Calculated properties

DFT-r2SCAN run on amorphous Ba0.7Nb0.3O1.45 on GaN (remark: a learned potential made the glass) finished: density ρ of the insulating film = 4.702 g/cc, insulator's high-frequency relative permittivity ε_∞ = 3.237
DFT-r2SCAN run on Ag4BiF10 (I4/m, tetragonal) finished: spin-wave stiffness constant D = 251 meV Å², micromagnetic exchange stiffness = 1.5 pJ/m
GW (G0W0@r2SCAN) run on ScRhTe (F-43m) finished: calculated E_gap = 0.78 eV
r2SCAN + spin-orbit coupling run on Y3Fe7Cu2 (R-3m, rhombohedral) finished: magneto-crystalline anisotropy energy density K_MCA = 0.0041 MJ/m³, magnetocrystalline energy = 0.0007 meV per magnetic atom
DFT-r2SCAN run on Y2GaGe (P21/m, monoclinic) finished: average volume per atom = 23.2 Å³/atom
r2SCAN+rVV10 run on Au (111) in contact with C (0001) (graphite type) (remark: this method failed its lab check) finished: interfacial cleavage energy = 0.52 J/m2, work of adhesion (lesser of the work of separation and twice the metal surface energy) = 0.52 J/m2; vs observed: Au on C (diamond): work of adhesion 0.12 J/m² (liquid metal, contact angle)
r2SCAN + spin-orbit coupling run on CrRuAs (Pnma, orthorhombic) finished: orbital magnetic moment of chromium with spins along the b axis = 0.004 μ_B, orbital moment of Cr for a-axis magnetisation = 0.010 μ_B
r2SCAN + spin-orbit coupling run on Li8SiO6 (P63cm), electrons finished: thermopower at 300 K for a doping level of 1e+21 cm⁻³ = -21 uV/K
DFT-r2SCAN run on amorphous Sc0.9Sr0.1O1.45 on top of GaN (remark: a learned potential made the glass) finished: density ρ of the insulating film = 3.745 g/cc, insulator's high-frequency relative permittivity ε_∞ = 4.057
r2SCAN with HSE06 band edges run on BaAgP3O9 (P212121), interstitial Ba, in the growth that favours it most (remark: further charges may be stable) finished: defect formation energy of the +2 charge state for E_F at the valence band edge = -0.70 eV
r2SCAN + spin-orbit coupling run on Ta5CrFe4 (P4/mmm) finished: magneto-crystalline anisotropy energy density K_MCA = 0.82 MJ/m³, magnetocrystalline energy = 0.15 meV per magnetic atom, μ₀H_a = 8.0 T, magnetic hardness parameter √(K/(μ₀M_s²)) = 3.92, upper limit of the energy product = 13 kJ/m³
DFT-r2SCAN run on Ca4PtAu (C2/c, monoclinic), 197Au nuclear gamma resonance (NGR) spectrum finished: gold quadrupole splitting Δ = 0.77 mm/s, V_zz(Au) = 7.29 ×10²¹ V/m², asymmetry parameter of the electric field gradient at Au = 0.00